Calculated properties

| Compound | Symmetry | Case | Method | Remark | Result |
|---|---|---|---|---|---|
| BaCu2P2 (barium copper phosphide) | #139 | - | rev-vdW-DF2 | - | magnetic moment 0.00 μB per atom |
| NaLuO2 (sodium lutetium oxide) | #166 | - | r2SCAN+rVV10 | - | mass density 7.41 g/cc; formation energy ΔEcp relative to the most competing phases -144 meV/atom; energy of cohesion 5.97 eV per atom |
| LiAgSn2Te3 (lithium silver tin telluride) | #160 | - | r2SCAN+rVV10 | - | mass density 6.14 g/cc; formation energy ΔEcp relative to the most competing phases 34 meV/atom; energy of cohesion 3.15 eV per atom |
| SrHg2Sb | Cmcm | - | PBEsol | - | electrical resistivity at 300 K 35.5 μΩ-cm |
| Li7F (lithium fluoride) | #166 | wavelength: 633, thickness: 10 | r2SCAN+rVV10, from the optical spectrum | - | intraband plasma frequency 5.44 eV |
| Mg2ScSbO6 | R3 | - | G0W0@r2SCAN (with r2SCAN's spin-orbit coupling added) | - | theoretical direct QP gap (G₀W₀+SOC) 6.23 eV; smallest vertical gap minus band gap by single-shot GW including spin-orbit effects 0.05 eV |
| Na2Tl2OBr2 | #139 | - | HSE06 | - | theoretical direct gap Eg^dir 3.21 eV |
| Au3Cd intermetallic | #221 | - | PBEsol | - | electrical resistivity at 300 K 5.8 μΩ-cm |
| CaZrPt | F-43m | - | PBEsol | - | formation energy from the elements -0.38 eV per atom |
| KTaSe2 (potassium tantalum selenide) | #194 | - | r2SCAN | without LO-TO splitting | maximum zone-center phonon frequency (no LO-TO splitting) 263 cm^-1 |
| ThAu2Al2 | I4/mmm | - | PBEsol, at 300 K with vibrations | - | finite-temperature volume V at 300 K (DFT-PBEsol, vibrations included) 20.20 Å³/atom |
| RbKCu4Si2 | P-6m2 | - | PBEsol | - | ρph(300 K) along the most conductive axis 12.70 μΩ-cm; resistivity anisotropy ρ_max/ρ_min 190.42; resistivity due to phonon scattering at 77 K, calculated with Ziman's formula 3.65 μΩ-cm; temperature coefficient of the phonon-limited resistivity at 300 K 0.35 % per K; Drude relaxation time at 300 K 9.9 fs; DFT-PBEsol intraband plasma frequency 5.11 eV |